α-cristobalite SiO2(101) with 4.9 single silanols per nm², reaction O-Fe(iPr-amd)* + HCOOH → O-Fe(O2CH)* + HiPr-amd (co-reactant's ligand exchange; following O-H* + Fe(iPr-amd)2 → O-Fe(iPr-amd)* + HiPr-amd; the grafted Fe is bonded to one O and one OH of the surface; iPr-amd = N,N'-diisopropylacetamidinato), 1.63 nm² cell
functional: ωB97M-V//r²SCAN+rVV10
remark: not checked against measurements
adsorption energy before reaction (negative if bound): -0.63 eV
reaction energy (from the separated reactants to the separated products): 0.12 eV
reaction energy (from the separated reactants to the separated products, at the best site found): -0.10 eV
reaction energy (from the separated reactants to the adsorbed products, before desorption): -1.23 eV
desorption energy of the gaseous product: 1.35 eV

NH₂/NH-terminated β-Si₃N₄(0001) (6.0 NH₂/nm², 6.0 NH/nm²), etch step (*N)2(*NH)Si(CH3) + HF(g) → (*N)2(*NH)SiF + CH4(g) (HF replacing CH3), in-plane cell area of 1.50 nm²
functional: RPBE//r²SCAN+rVV10
remark: not checked against measurements
adsorption energy before reaction (negative if bound): -0.50 eV
reaction energy (from the separated reactants to the separated products): -1.92 eV
reaction energy (from the separated reactants to the adsorbed products, before desorption): -1.85 eV
desorption energy of the gaseous product: -0.08 eV

hydroxylated α-Al2O3(0001), with 15.3 bridging OH per nm², reaction O-H* + B(OEt)3 → O-B(OEt)2* + EtOH (first ligand exchange), 1.37 nm² cell
functional: RPBE//r²SCAN+rVV10
remark: not checked against measurements
adsorption energy before reaction (negative if bound): 0.40 eV
reaction energy (from the separated reactants to the separated products): 0.55 eV
reaction energy (from the separated reactants to the adsorbed products, before desorption): 0.50 eV
desorption energy of the gaseous product: 0.04 eV

pristine GaN(101̄0) surface, etch step *GaCl + Cl2(g) → *GaCl-Cl + Cl (on 1 N), where Cl is shared with Ga (Cl2 splitting its Cl-Cl bond; once the site has reacted with 1 Cl2), cell area 0.99 nm²
functional: ωB97M-V//r²SCAN+rVV10
remark: not checked against measurements
adsorption energy before reaction (negative if bound): -0.35 eV

otherwise uncovered (110) surface of GaSb, reaction PH3(g) + CH3* → PH2* + CH4(g) (exchange with a surface group; the molecule's H atom bonds to the surface group's C atom, and the rest of the molecule stays on the surface) at a surface Ga atom, with an H-terminated Sb neighbour, 1.58 nm² supercell
functional: rev-vdW-DF2//r²SCAN+rVV10
remark: not checked against measurements
adsorption energy before reaction (negative if bound): -0.68 eV
reaction energy (from the separated reactants to the separated products): -0.74 eV
reaction energy (from the separated reactants to the adsorbed products, before desorption): -0.90 eV
desorption energy of the gaseous product: 0.16 eV

clean AlN(101̄0), etch step CCl4(g) → CCl3 (on 2 Al) + Cl (on 1 Al), where the CCl3 is held only through its Cl, with no bond from its C to the surface (CCl4 breaking its C-Cl bond), in-plane cell area of 0.93 nm²
functional: RPBE//r²SCAN+rVV10
remark: not checked against measurements
adsorption energy before reaction (negative if bound): -0.07 eV

Ge(111) with one H bonded to every outermost Ge atom, etch step (*Ge)GeH2F + H(g) → *Ge• + GeH3F(g) (H• breaking the last Ge-Ge back bond), cell area 1.25 nm²
functional: r²SCAN+rVV10
remark: not checked against measurements
adsorption energy before reaction (negative if bound): -0.04 eV
reaction energy (from the separated reactants to the separated products): -1.00 eV
reaction energy (from the separated reactants to the adsorbed products, before desorption): -1.25 eV
desorption energy of the gaseous product: 0.24 eV

fluorinated monoclinic HfO2(-111), with 18.3 F per nm², ligand transfer F* + TiCl4 → Cl* + TiFCl3, which hands Cl to a top Hf atom (originally bonded to 5 F and 3 O; already with 2 Cl in place of as many F; already 2.8 Å from its original site), 1.31 nm² cell
functional: r²SCAN+rVV10
remark: not checked against measurements; a ligand has nearly transferred in the adsorbed state; the starting surface has a lower form; the surface is metastable, as it has a lower form
adsorption energy before reaction (negative if bound): -1.13 eV